Within r2SCAN with independent particles and HSE06's gap, at long wavelengths, ZnSn4O2(BO3)2 (space group P-4, no. 81) is found to have a long-wave birefringence by independent particles of 0.073 and a long-wave refractive index by independent particles of 2.03.

Within r2SCAN+rVV10 with independent particles and HSE06's gap, at long wavelengths, LiSbO2 (space group C2/c, no. 15) is found to have a long-wave birefringence by independent particles of 0.143 and a long-wave refractive index by independent particles of 2.02.

rubidium germanium iodide (RbGeI3) (space group R3c, no. 161) was studied in r2SCAN+rVV10 with independent particles and HSE06's gap, at long wavelengths, where its long-wave birefringence by independent particles equals 0.045 and its long-wave refractive index by independent particles equals 2.58.

Experiment gives Cu2ZnSnS4 (I-4) a refractive index of 1.912 (at 193.7 nm, 300 K, spectroscopic ellipsometry). Within r2SCAN+rVV10 with independent particles and HSE06's gap, at long wavelengths, CZTS (Cu2ZnSnS4) (space group Pmn2_1, no. 31) is found to have a long-wave birefringence by independent particles of 0.141 and a long-wave refractive index by independent particles of 2.75.

Within r2SCAN+rVV10 with independent particles and HSE06's gap, at long wavelengths, Li2BaGeSe4 (space group I-42m) is found to have a long-wave birefringence by independent particles of 0.028 and a long-wave refractive index by independent particles of 2.31.

Within r2SCAN with independent particles and HSE06's gap, at long wavelengths, Zn2NBr (space group Pna2_1, no. 33) is found to have a long-wave birefringence by independent particles of 0.049 and a long-wave refractive index by independent particles of 2.13.

Within r2SCAN+rVV10 with independent particles and HSE06's gap, at long wavelengths, Sr3P4 (space group Fdd2) is found to have a long-wave birefringence by independent particles of 0.400 and a long-wave refractive index by independent particles of 2.92.

HfSiTe4 (space group Cmc2_1, no. 36) was studied in r2SCAN+rVV10 with independent particles and r2SCAN+rVV10's gap, at long wavelengths, where its long-wave birefringence by independent particles equals 0.553 and its long-wave refractive index by independent particles equals 3.74.